DFT results

## TaP (tantalum phosphide) (I4_1md, #109)
DFT-r2SCAN results
lattice constant a: 3.323 Å
lattice constant c: 11.41 Å
density: 11.17 g/cm³
mean distance to the nearest neighbour: 2.526 Å
shortest distance between two atoms: 2.526 Å
lab value: a = 3.319, c = 11.341 Å (NbAs type), density = 11.143 g/cm³ (X-ray)

## NiAs (nickel arsenide), slab cut parallel to the (11-20) plane, with a thickness of about 7 Å
AM05 results
work function: 4.8 eV